First-principles data

Task: estimate the ωB97M-V with measured sublimation enthalpies result for the reaction 1/2 [RuF5]2(g) + 5/2 H2(g) → Ru(s) + 5 HF(g) (remark: this method missed its lab check).
Answer: reaction enthalpy at 298 K -4.84 eV